LiRuO3 (space group R-3c), Mg substituting for Li, 1 in 8 by r²SCAN (remark: doubtful: the cell's symmetry or starting geometry may have kept it from a lower structure) -> mean distance between the dopant and its 3 nearest neighbours 1.926 Å
CaCuO$_2$ (space group Cmcm), Se-for-O substitution (3-fold site), sublattice concentration 1/16 by r²SCAN -> mean distance between the dopant and its 3 nearest neighbours 2.351 Å, ΔV/V (per-atom volumes) 14.97 %
ZrVS$_2$Se$_2$ (space group P-3m1), P-for-S substitution, sublattice concentration 1/8 by r2SCAN+D3(BJ) -> mean distance between the dopant and its 3 nearest neighbours 2.566 Å
In$_7$Te$_{10}$ (space group R32), Ti-for-Te substitution (site 5 of 5), sublattice concentration 1/20 by r²SCAN (remark: doubtful: a label or description may not fit the structure that was computed) -> mean distance between the dopant and its 3 nearest neighbours 2.870 Å
LiBaBi (space group P6$_3$/mmc), S-for-Bi substitution, sublattice concentration 1/8 by r²SCAN (remark: doubtful) -> mean distance between the dopant and its 3 nearest neighbours 2.644 Å
rhombohedral graphite (C), Cl on a lattice site, sublattice concentration 1/50 by r2SCAN+rVV10 (remark: doubtful: a reported test of magnetic order or of stability may not show what is said of it) -> mean distance between the dopant and its 3 nearest neighbours 1.772 Å
Cu2Nb8O21 (space group C2/m), Ge substituting for O (site 3 of 8), 1 in 21 by HSE (remark: doubtful: the result may have an error that comes from the set-up or the analysis) -> mean distance between the dopant and its 3 nearest neighbours 2.446 Å
BaSr$_2$Cu (space group R3m), Hf-for-Sr substitution (site 1 of 2), sublattice concentration 1/14 by r²SCAN -> mean distance between the dopant and its 3 nearest neighbours 2.585 Å, ΔV/V (per-atom volumes) -3.494 %
WSTe (space group F-43m), Br-for-S substitution, sublattice concentration 1/16 by r²SCAN -> mean distance between the dopant and its 3 nearest neighbours 2.545 Å
PoSbBr (space group P3m1), Sc-for-Po substitution, sublattice concentration 1/9 by r2SCAN+D3(BJ) -> mean distance between the dopant and its 3 nearest neighbours 2.575 Å, ΔV/V (per-atom volumes) -0.278 %
α-As$_2$Te$_3$ (space group C2/m), Lu-for-Te substitution (site 3 of 3), sublattice concentration 1/18 by r2SCAN+D3(BJ) -> mean distance between the dopant and its 3 nearest neighbours 3.003 Å, ΔV/V (per-atom volumes) -1.598 %
In$_3$Se$_2$S (space group C2/m), P-for-S substitution, sublattice concentration 1/6 by r2SCAN+D3(BJ) -> mean distance between the dopant and its 3 nearest neighbours 2.576 Å
YSi2 (space group P6/mmm), Li substituting for Si, 6.25% Li by r²SCAN (remark: doubtful: the k-mesh, or the interpolation on it, may be too coarse) -> mean distance between the dopant and its 3 nearest neighbours 2.355 Å
ZrMoSe4, P substituting for Se (next to 2 Mo and 1 Zr) in a sheet, 1 in 24 by r²SCAN (remark: doubtful: the result may have an error that comes from the set-up or the analysis) -> mean distance between the dopant and its 3 nearest neighbours 2.384 Å
ZrSn$_3$S$_7$Se (space group P1), Bi-for-S substitution (site 3 of 7), sublattice concentration 1/14 by r2SCAN+D3(BJ) -> mean distance between the dopant and its 3 nearest neighbours 2.796 Å, ΔV/V (per-atom volumes) 6.168 %
1T-NbS2 (space group P-3m1), Ge substituting for S, 1 in 18 by r2SCAN+D3(BJ) (remark: doubtful) -> mean distance between the dopant and its 3 nearest neighbours 2.747 Å